{"compound": "Br2 Cd1 S3 Sb2", "space_group": "P-3m1", "method": "HSE", "calculated smallest direct gap [eV]": 1.23}
{"compound": "Au1 Nb3 Zn1", "space_group": "P213", "method": "GGA-PBEsol", "mean linear thermal expansion coefficient at 300 K (full QHA, PBEsol) [ppm/K]": 8.6, "degree of compensation of positive thermal expansion by NTE modes at T = 300 K, calculated with PBEsol [%]": 0.0}
{"compound": "NaTaO3", "space_group": "R3c", "method": "r²SCAN", "calculated VBM–CBM gap [eV]": 3.42, "measured": "NaTaO3 (perovskite, Pnma): band gap 4.0 eV (approximate)"}
{"compound": "Al1 B2 Ti2", "space_group": "P-6m2", "method": "r²SCAN+rVV10", "volume per atom [Å^3/atom]": 11.9}